Calculated properties

Ag3HfF7 (space group Cm), -1.2% uniaxial strain along [100] by DFT (PBEsol) -> theoretical Eg 1.4 eV
Mg2MnPN4 (space group Fmm2) by DFT (PBEsol) -> formation enthalpy -0.7 eV/atom
Ni2In3 (space group P-3m1), -2.4% uniaxial strain parallel to [0001] by HSE06 hybrid DFT -> near-Fermi-level density of states (DOS, window half-width ≈ 0.2 eV) 0.256 states/eV per atom
PuRu2 (space group P63/mmc) by DFT (PBEsol) -> magnetic moment per atom 1.4 μ_B/atom
UAg2 (space group Cmcm) by DFT (PBEsol) -> near-Fermi-level density of states (DOS, window half-width ≈ 0.2 eV) 2.507 states/eV per atom, spin polarisation in the vicinity of the Fermi level 70.94 %, largest on-site spin moment 2.498 μ_B
Ba2Bi2O5 (space group P2_1/c), -0.75% uniaxial strain parallel to [010] by DFT-LDA -> theoretical Eg 1.9 eV
MgMnSi (space group P4/nmm) by HSE06 hybrid DFT -> magnetic moment per atom 1.4 μ_B/atom
Pb2CdSnTe4 (space group R3m), at 2 GPa by HSE06 hybrid DFT -> ΔV/V -3.958 %
InMn2Rh3 (space group P4/mmm), +1.6% uniaxial strain parallel to [001] by LDA (VWN) -> near-Fermi-level density of states (DOS, window half-width ≈ 0.2 eV) 0.645 states/eV per atom, spin polarisation in the vicinity of the Fermi level 74.54 %, largest on-site spin moment 3.353 μ_B
CSi7 (space group P-4m2) by r2SCAN meta-GGA -> average volume per atom 17 Å³/atom
Mn4GaAl3 (space group Pmmm), spins alternating (100) planes by DFT (PBEsol) -> average volume per atom 13 Å³/atom
FrRbNaSb (space group P-3m1) by HSE06 hybrid DFT -> formation enthalpy -0.4 eV/atom
HfFe4Pt (space group F-43m), spins up-up-down-down by r2SCAN meta-GGA (remark: doubtful) -> ΔE vs. the FM-start solution 406.1 meV per Fe atom
PdO2F5 (space group P1), -1.2% uniaxial strain along [001] by rev-vdW-DF2 -> average volume per atom 13 Å³/atom
PbMn2Cl6 (space group P-31m), +2% uniaxial strain parallel to [0001] by r²SCAN+SOC -> magnetic moment per atom 1.1 μ_B/atom
SnCd3STe3 (space group P3m1), +0.8% (11-20) biaxial strain by DFT (PBEsol) -> average volume per atom 33 Å³/atom